Computed values

| Compound | Symmetry | System | expt. | Functional | Remark | Result |
|---|---|---|---|---|---|---|
| Ti3RuPd4 | P4/mmm | (1 1 0) surface plane, 11.2 Å thick film | - | r2SCAN | - | workfunction 4.42 eV |
| Si5C | P2/m | Sb substituting for Si (site 3 of 5), 1 in 20 | - | GFN1-xTB (tight binding) | - | electronic density of states near the Fermi level (within about 0.4 eV) 0.270 states/eV per atom |
| LaRhGeO | P4/nmm | (1 0 0) surface plane, 4.1 Å thick film | - | GAM | doubtful: it includes the strain energy of another functional's geometry | specific surface energy 0.90 J/m2 |
| Au4Zn | R-3m | (10-11) surface plane, 10.0 Å thick film | - | r2SCAN+D4 | - | electronic density of states near the Fermi level (within about 0.2 eV) 0.292 states/eV per atom |
| HfNbSn | I4/mmm | (0 0 1) surface plane, 15.2 Å thick film | - | HSE06 | - | theoretical electronic band gap 0.00 eV |
| Ag4Hg2SeSI4 | Cm | - | - | PBEsol | - | G_H 6.99 GPa; E_VRH 19.41 GPa; highest Γ-point phonon frequency of the simulation cell 316.3 cm-1; mixing energy relative to Ag2HgSI2 and Ag2HgSeI2 in the Cmc21 structure 0.392 meV per atom; Poisson's ratio (Hill) 0.389; isotropic aggregate V_P 2.428 km/s |
| LaSe2 | P21/c | - | - | PBEsol | - | formation energy per atom -1.79 eV/atom |
| Na3HCl2 | P-3m1 | - | - | AFQMC | - | E_coh 2.879 eV/atom |
| Ti2TeSe6 | C2/m | - | - | SevenNet-0+D3(BJ) (machine-learned potential) | - | minimum optical phonon frequency ω_min at the Γ point (imaginary modes negative) 22.72 cm-1 |
| NbWRuCo5 | Pmm2 | neutral W-on-Nb antisite, 32-atom cell | - | rev-vdW-DF2 | - | electronic density of states near the Fermi level (within about 0.4 eV) 0.947 states/eV per atom |
| GaSF | - | Br substituting for S in a sheet, 1 in 12 | - | r2SCAN | doubtful | workfunction 3.02 eV |
| InS | Pnnm | Fe_S, 1 out of 16 | - | HSE06 | - | substitution energy E_sub 3.45 eV |
| Mn3Ga2Al | Cmmm | (0 1 0) surface plane, 11.4 Å thick film | - | PBEsol+DMFT | - | largest lasting magnetic moment of any d shell in the paramagnetic regime 3.479 Bohr magnetons; maximum instantaneous local moment of a d shell 3.631 Bohr magnetons |
| Sc3CoIn3Ge2 | P31m | Pb_Ge, 1 out of 6 | - | PBEsol | - | substitution energy E_sub 1.27 eV |
| HfAuAg | - | (110) film, about 8 Å thick | - | LDA | - | electronic density of states near the Fermi level (within about 0.2 eV) 0.638 states/eV per atom |
| Hf3ZrS8 | R-3m | sheet, 1 layer | - | r2SCAN+D3(BJ) | - | VBM depth below vacuum 6.72 eV |
| TaRh3 | R-3m | (0001) surface plane, 17.7 Å thick film | - | r2SCAN | - | specific surface energy 2.52 J/m2 |
| Y5Ru4Ga | P4/mmm | (1 0 1) surface plane, 13.3 Å thick film | - | r2SCAN+SOC | - | workfunction 3.54 eV |
| Sc5Si2Bi | Fmmm | Zn_Si, 1 out of 8 | - | rev-vdW-DF2 | doubtful: it includes the strain energy of another functional's geometry | substitution energy E_sub 1.13 eV |
| HfCuGe2 | P4/nmm | (1 0 0) surface plane, 9.4 Å thick film | - | r2SCAN | - | workfunction 4.49 eV |
| GeSi5 | P2 | In substituting for Ge, 1 in 8 | - | N12 | - | theoretical widest band gap in the vicinity of the Fermi level 0.496 eV; theoretical occupied-unoccupied gap 0.000 eV |
| R-Nb2O5 | - | (0 1 0) surface plane, 7.6 Å thick film | Nb2O5 (phase not stated): electron affinity = 4.25 eV | r2SCAN+D3(BJ) | - | electron affinity χ 3.74 eV |
| TiRh2 | - | film, in (010) orientation,, thickness ≈ 8 Å, Co substituted for the outermost Rh | - | r2SCAN | doubtful | electronic density of states near the Fermi level (within about 0.2 eV) 0.688 states/eV per atom; spin polarization near E_F -29.89 %; max. atomic spin moment m_s 1.969 Bohr magnetons |
| Cd2HgZn3Te6 | Pm | V_Te[0] (site 6 of 6), supercell of 24 atoms | - | PBEsol | - | theoretical widest band gap in the vicinity of the Fermi level 0.894 eV; theoretical occupied-unoccupied gap 0.894 eV |